DFT results

Calculations on Hf2ReS3Se3 (space group Cm) (+1% biaxial strain in the (001) plane) with r2SCAN+D3(BJ) yield a near-Fermi-level density of states (DOS, window half-width ≈ 0.2 eV) of 0.165 states/eV per atom, a strain energy per atom of 1.351 meV atom⁻¹ and an average in-plane normal stress (+ tensile, − compressive) of 0.986 GPa.